Computed values

Compound & Symmetry & Functional & Remark & Result & measured \\
\hline
ScYN2 & P4/mmm & LDA & - & elastic constant C44 147.8 GPa & - \\
rock-salt TaC & Fm-3m & PBE & - & elastic constant C44 176.2 GPa; Poisson's ratio (Hill average) 0.228; longitudinal speed of sound in a polycrystal 6.545 km/s; transverse speed of sound in a polycrystal 3.883 km/s; elastic Debye temperature 572.3 K & C44 = 153 GPa (B1, single crystal, ultrasonics), Poisson's ratio = 0.24 (298 K), Debye temperature = 616 K (calorimetric, per gram-atom of alloy, low-temperature heat capacity) \\
L12 LaPd3 & Pm-3m & PBE & - & elastic constant C44 49.97 GPa; Poisson's ratio (Hill average) 0.312; longitudinal speed of sound in a polycrystal 4.141 km/s; transverse speed of sound in a polycrystal 2.166 km/s; elastic Debye temperature 269.2 K & - \\
wurtzite indium monoarsenide & - & PBE & doubtful & elastic constant C44 20.00 GPa; Poisson's ratio (Hill average) 0.297; Vickers hardness (empirical estimate) 3.474 GPa; longitudinal speed of sound in a polycrystal 3.863 km/s; transverse speed of sound in a polycrystal 2.075 km/s; elastic Debye temperature 223.3 K & InAs (F-43m): Poisson's ratio = 0.28 (polycrystal), longitudinal speed of sound = 4.35 km/s, transverse speed of sound = 2.35 km/s; InAs (sphalerite, F-43m): Vickers hardness = 3.3 GPa, Debye temperature = 249 K \\